Calculated properties

| Formula | Symmetry | Case | Functional | Result | experiment |
|---|---|---|---|---|---|
| InAs | Pbam | - | r2SCAN+rVV10 | D_calc 5.48 g/cm³; energy above the convex hull of competing phases 45 meV atom⁻¹; cohesive energy (E_coh) 3.17 eV atom⁻¹ | InAs (F-43m): density = 5.66 g/cm³ (given as specific gravity), cohesive energy = 145 kcal/mol |
| TaVO5 | P4/n | - | r2SCAN+U+rVV10 | D_calc 5.86 g/cm³; energy above the convex hull of competing phases -12 meV atom⁻¹ | - |
| YRh₂In | Fm3̄m | - | r2SCAN meta-GGA | D_calc 9.47 g/cm³; energy above the convex hull of competing phases -44 meV atom⁻¹; cohesive energy (E_coh) 5.16 eV atom⁻¹; density of states at the Fermi level 0.25 per eV per atom | - |
| La₂Pd₁₅Au₂ | R3̄m | - | r2SCAN meta-GGA | D_calc 11.41 g/cm³; energy above the convex hull of competing phases 24 meV atom⁻¹; cohesive energy (E_coh) 4.39 eV atom⁻¹; density of states at the Fermi level 1.04 per eV per atom | - |
| Y₄O₄S₃ | Amm2 | - | r2SCAN meta-GGA | D_calc 4.61 g/cm³; energy above the convex hull of competing phases 27 meV atom⁻¹; cohesive energy (E_coh) 6.51 eV atom⁻¹ | - |
| VO2Cl | Pnma | - | r2SCAN+rVV10 | D_calc 2.97 g/cm³; energy above the convex hull of competing phases 1 meV atom⁻¹; cohesive energy (E_coh) 5.15 eV atom⁻¹ | VO2Cl (phase not stated): density = 2.29 g/cm³ (293 K, pycnometry) |
| Sr₃AlO₄Cl | P4/ncc | nonmagnetic calculation | r2SCAN meta-GGA | D_calc 4.30 g/cm³; cohesive energy (E_coh) 5.38 eV atom⁻¹ | - |
| Tl₂GeTe₅ | I4/mcm | - | r2SCAN+rVV10 | D_calc 7.12 g/cm³; energy above the convex hull of competing phases 12 meV atom⁻¹; cohesive energy (E_coh) 2.82 eV atom⁻¹ | Tl2GeTe5 (tetragonal, P4/mbm): density = 7.34 g/cm³ (X-ray density) |
| Cs₃Ge | I4̄3m | - | r2SCAN meta-GGA | D_calc 2.02 g/cm³; energy above the convex hull of competing phases 110 meV atom⁻¹; cohesive energy (E_coh) 1.53 eV atom⁻¹; density of states at the Fermi level 0.55 per eV per atom | - |
| SrThTa₂O₈ | C2 | - | r2SCAN meta-GGA | D_calc 8.28 g/cm³; energy above the convex hull of competing phases 50 meV atom⁻¹; cohesive energy (E_coh) 7.33 eV atom⁻¹ | - |
| Li₂MgTa₂Nb₂O₈ | Pm | - | r2SCAN meta-GGA | D_calc 7.71 g/cm³; energy above the convex hull of competing phases 27 meV atom⁻¹; cohesive energy (E_coh) 6.41 eV atom⁻¹ | - |
| PtZnP6 | Pn-3 | - | HSE06 hybrid DFT | D_calc 5.34 g/cm³; energy above the convex hull of competing phases 164 meV atom⁻¹ | - |